Calculated properties

| crystal | symmetry | system | method | Ti nearest-neighbour distance at the dislocation core (q = +1) [Å] | Löwdin charge on Ti at the dislocation core in charge state +1 [e] | Hirshfeld μ(Ti), core site, charge state +1 [μB] | distance from the dislocation core center to the most stable site, q = +1 [Å] | ΔV/V (Voronoi) of its most favorable site in the clean core (q = +1) [%] |
|---|---|---|---|---|---|---|---|---|
| silicon (Si) | Fd-3m, no. 227 | Ti on an interstitial site at the Shockley partial with a 90° angle between Burgers vector and dislocation line, Burgers vector 1/6⟨112⟩, line along ⟨110⟩, glide plane (111), core structure: glide set, with the single-period reconstruction, one defect per 15.4 Å of line | DFT-r2SCAN | 2.52 | 0.62 | 1.60 | 3.1 | 0.9 |